DFT results

Compound, Symmetry, Case, Method, Remark, Result
Mg2Hg4SeS5, "P1, #1", -, HSE06, -, "m_h* (harmonic average over directions) 0.326 m_e; energy of mixing ΔE_mix (reference states: MgHg2S3 and MgHg2Se3, both in space group Cm) 5.405 meV atom⁻¹"
MgTl2SiTeSe3, "Cm, #8", -, HSEsol, -, m_h* (harmonic average over directions) 0.533 m_e
RbYTl2I6 (rubidium yttrium thallium iodide), "R3, #146", -, PBEsol, -, m_h* (harmonic average over directions) 0.838 m_e; polycrystalline shear modulus in the Voigt-Reuss-Hill approximation 2.44 GPa; Young's modulus (Voigt–Reuss–Hill average) 6.86 GPa; elastic constant C11 17.28 GPa; elastic constant C12 14.13 GPa; elastic constant C13 9.88 GPa
Mg2MoWN4, C2/m, -, PBEsol, -, "m_h* (harmonic average over directions) 0.396 m_e; energy of mixing ΔE_mix (reference states: MgMoN2 and MgWN2, both in space group P63/mmc) -3.223 meV atom⁻¹"
MgAlGaTe4, C2, -, HSE06, -, "m_h* (harmonic average over directions) 0.658 m_e; energy of mixing ΔE_mix (reference states: MgGa2Te4 and MgAl2Te4, both in space group I-4) 1.258 meV atom⁻¹"
CrGaSe3 (chromium gallium selenide), "P21/m, #11", "nanosheet, number of layers: 2", r2SCAN+rVV10, -, m_h* (harmonic average over directions) 0.520 m_e; largest on-site spin moment 3.046 μB
AuCoF6 (gold cobalt fluoride), "P-1, #2", -, PBEsol+SOC, doubtful, m_h* (harmonic average over directions) 3.559 m_e
Ga2AlAsSe3, Cm, -, MGGAC, doubtful, m_h* (harmonic average over directions) 0.843 m_e
BaCaScTaO6, F-43m, -, LDA, -, m_h* (harmonic average over directions) 1.230 m_e; max. Γ phonon freq. (computed cell) 883.4 cm-1
BaBi2O6, P-31m, -, vdW-DF, doubtful, m_h* (harmonic average over directions) 4.103 m_e
ordered MgGeP0.5Sb1.5, "C2, #5", -, GLLB-SC, -, m_h* (harmonic average over directions) 0.183 m_e
CsRb2Au3As2 (cesium rubidium gold arsenide), "R-3m, #166", -, r2SCAN+D3(BJ), -, m_h* (harmonic average over directions) 0.631 m_e